First-principles data

Q: What does PET-OMat-S (machine-learned potential) give for TaCsCl$_{6}$ [C2/m, #12]?
A: The lowest optical phonon at the zone centre (negative if imaginary) is 22.52 cm⁻¹.

Q: What does MACE-MPA-0 (machine-learned potential) give for NiCr$_{4}$InSe$_{8}$ [F$\bar{4}$3m, #216]?
A: The shear modulus (Hill average) is 23.27 GPa, the Young's modulus (Hill average) is 62.37 GPa, the elastic constant C11 is 88.62 GPa, the elastic constant C12 is 53.32 GPa, the elastic constant C44 is 27.99 GPa and the Poisson's ratio (Hill average) is 0.340.

Task: estimate the hybrid DFT (HSE06) result for HgCdBeSe$_{3}$ [Cm, #8].
Answer: calculated band gap 1.51 eV

Q: What does DFT (r2SCAN) give for akimotoite (MgSiO$_{3}$) (remark: doubtful)?
A: The hole mass (harmonic mean over directions) is 2.342 m_e.

Q: What does SevenNet-l3i5+D3(BJ) (machine-learned potential) give for Hg$_{3}$CdS$_{4}$ [R3m, #160] (uniaxially strained by -2.4% along [11$\bar{2}$0])?
A: The energy relative to the unstrained cell is 1.645 meV/atom and the uniaxial stress, positive in tension is -0.840 GPa.

Task: estimate the DFT-PBEsol result for CdSiP$_{2}$ [I$\bar{4}$2d, #122] (+1.5% biaxial strain in (001), no Poisson relaxation).
Answer: hole mass (harmonic mean over directions) 0.251 m_e, energy relative to the unstrained cell 4.914 meV/atom and mean in-plane stress, positive in tension 2.591 GPa
Experiment gives unstrained CdSiP2 (chalcopyrite, I-42d) a hole mass of 0.7 m_e.

Task: estimate the DFT (r2SCAN) result for TiWSi$_{2}$C$_{4}$ [P3m1, #156] (P3m1 atomic arrangement with 40% mixed pairs).
Answer: energy relative to the P3m1 order with 20% unlike pairs 67.19 meV/atom

Task: estimate the HSE06+D3 result for C$_{11}$H$_{7}$N [P2$_{1}$, #4].
Answer: calculated band gap 3.51 eV

Task: estimate the DFT (r2SCAN) result for Heusler AlCu$_{2}$Ti.
Answer: density of states within about 0.2 eV of the Fermi level 0.397 states/eV per atom and mean Fermi velocity 5.332 10⁵ m/s

Q: What does DFT-PBEsol give for MoW$_{4}$TaAs$_{6}$ [P3m1, #156] (uniaxially strained by -0.8% along [0001])?
A: The density of states within about 0.4 eV of the Fermi level is 0.971 states/eV per atom, the energy relative to the unstrained cell is 0.988 meV/atom and the uniaxial stress, positive in tension is -1.936 GPa.

Task: estimate the DFT-PBEsol result for Sn$_{3}$Si$_{7}$ [Cm, #8].
Answer: volume 23.9 Å³/atom

Q: What does SevenNet-l3i5 (machine-learned potential) give for MoTaNb$_{2}$ [Fm$\bar{3}$m, #225] (in the Nb$_{2}$WMo lattice)?
A: The shear modulus (Hill average) is 29.65 GPa, the Young's modulus (Hill average) is 85.30 GPa, the elastic constant C11 is 286.2 GPa, the elastic constant C12 is 203.1 GPa, the elastic constant C44 is 23.60 GPa and the Poisson's ratio (Hill average) is 0.438.

Task: estimate the HSE03 result for YScS [P4/nmm].
Answer: density of states within about 0.2 eV of the Fermi level 0.517 states/eV per atom

Task: estimate the DFT (r2SCAN) result for Nb$_{3}$CAs [Cmcm, #63] (in the V$_{3}$CAs lattice).
Answer: elastic Debye temperature 574.4 K

Task: estimate the r2SCAN+rVV10 result for monoclinic Pb₆SSeTe₄ [Cm] ((100) plane strained biaxially by -2%).
Answer: volume 30.8 Å³/atom

Task: estimate the MACE-MPA-0 (machine-learned potential) result for Au$_{2}$Mg$_{2}$Ca [I4/mmm, #139].
Answer: elastic constant C44 15.14 GPa and Poisson's ratio (Hill average) 0.369

Q: What does DFT (r2SCAN) give for Zn$_{4}$FeTi$_{5}$ [P4/mmm, #123] (remark: doubtful)?
A: The density of states within about 0.2 eV of the Fermi level is 0.568 states/eV per atom, the spin polarisation near the Fermi level is 4.15 %, the largest spin moment on one atom is 1.602 μB and the orbital moment of the most magnetic element is 0.026 μB.

Q: What does hybrid DFT (HSE06) give for CoCs$_{2}$F$_{6}$ [Fm$\bar{3}$m, #225]?
A: The largest spin moment on one atom is 0.992 μB.

Task: estimate the PET-OMAD-S+D3(BJ) (machine-learned potential) result for C$_{4}$Cl$_{3}$CoO$_{4}$Ge [R3, #146] (in the C$_{4}$Cl$_{3}$CoO$_{4}$Si lattice).
Answer: elastic constant C44 4.32 GPa and Poisson's ratio (Hill average) 0.315

Task: estimate the LAK result for gahnite (Al$_{2}$ZnO$_{4}$) (uniaxially strained by +0.5% along [110]).
Answer: calculated smallest direct gap 4.976 eV

Task: estimate the vdW-DF2 result for Al$_{3}$BN$_{2}$P$_{2}$ [P3m1, #156].
Answer: calculated band gap 0.00 eV

Task: estimate the hybrid DFT (HSE06) result for Cu$_{4}$Ag$_{3}$Rh [P2/m, #10] (biaxial ε$_{∥}$ = +1.6%, (001) plane).
Answer: density of states within about 0.2 eV of the Fermi level 0.359 states/eV per atom

Task: estimate the HSE06+D3 result for CI$_{5}$NS$_{2}$ [P$\bar{1}$, #2].
Answer: density 3.307 g/cm³, mean distance to the nearest neighbour 2.117 Å, lattice constant c 9.794 Å and mean distance from the I site to its first shell of neighbours 2.541 Å

Task: estimate the rSCAN result for NaBrF$_{2}$ [R$\bar{3}$m, #166] (biaxial ε$_{∥}$ = -1.2%, (0001) plane).
Answer: energy relative to the unstrained cell 1.032 meV/atom and mean in-plane stress, positive in tension -0.567 GPa